First-principles data

compound & method & remark & result \\
\hline
formation of SiN(C(CH$_3$)(NCH$_3$))(CH$_3$)* and I* from SiIN(C(CH$_3$)(NCH$_3$))(CH$_3$)* on the Si-terminated (011) facet of RhSi in the MnP structure (indexed with b < a < c) & harmonic transition-state theory on RPBE//rev-vdW-DF2 & - & base-10 logarithm of the forward reaction rate constant in s⁻¹ at 200 °C 11.3; base-10 logarithm of the forward reaction rate constant in s⁻¹ at 300 °C 11.6; base-10 logarithm of the forward reaction rate constant in s⁻¹ at 400 °C 11.8; log10 of the reverse rate coefficient in s⁻¹ per surface site at 300 °C, for unit coverages of the reacting species 9.0 \\
surface reaction CH$_3$C(O)$_2$CHC(CH)O(ads) + O(ads) → CH$_3$C(O)$_2$CHC(C)O(ads) + OH(ads) on Mo(110) & harmonic transition-state theory on rev-vdW-DF2 & this method missed its lab check on barriers & common logarithm of the rate constant of the forward reaction in s⁻¹ per site, at 200 °C and unit coverages -1.0; common logarithm of the rate constant of the forward reaction in s⁻¹ per site, at 300 °C and unit coverages 1.4; common logarithm of the rate constant of the forward reaction in s⁻¹ per site, at 400 °C and unit coverages 3.2; log10 of the reverse rate coefficient in s⁻¹ per surface site at 300 °C, for unit coverages of the reacting species 8.6 \\
CHCHCHCHCH* → CHCHCH* + C$_2$H$_2$* on Cu(111) & harmonic transition-state theory on RPBE//rev-vdW-DF2 & - & base-10 logarithm of the forward reaction rate constant in s⁻¹ at 200 °C -1.4; base-10 logarithm of the forward reaction rate constant in s⁻¹ at 300 °C 1.1; base-10 logarithm of the forward reaction rate constant in s⁻¹ at 400 °C 2.9; log10 of the reverse rate coefficient in s⁻¹ per surface site at 300 °C, for unit coverages of the reacting species 7.3 \\
the reaction Al(CH3)Cl2* → AlCl2* + CH3* on Al/Ni-terminated NiAl(110) & harmonic transition-state theory on r2SCAN+rVV10//rev-vdW-DF2 & the same calculation in rev-vdW-DF2 missed its lab check on barriers & base-10 logarithm of the forward reaction rate constant in s⁻¹ at 200 °C 4.9; base-10 logarithm of the forward reaction rate constant in s⁻¹ at 300 °C 6.2; base-10 logarithm of the forward reaction rate constant in s⁻¹ at 400 °C 7.2; log10 of the reverse rate coefficient in s⁻¹ per surface site at 300 °C, for unit coverages of the reacting species 8.6; log10 of the reactive sticking probability at 300 °C 0.0 \\